Q: What does r2SCAN give for Y2IrPt3Ge4 [P-4m2]?
A: The mean interband ε2 from 800 to 2500 nm is 23.

Q: What does r2SCAN give for La8IrPt2 [C2/m]?
A: The magnetisation is 0.033 T and the spin polarisation at Fermi level is 9 %.

Task: estimate the r²SCAN+rVV10 result for C17H17NO3 [P21/m].
Answer: calculated band gap 2.16 eV

Q: What does r2SCAN give for CaMgPd2 [#123]?
A: The volume is 18.5 Å³/atom.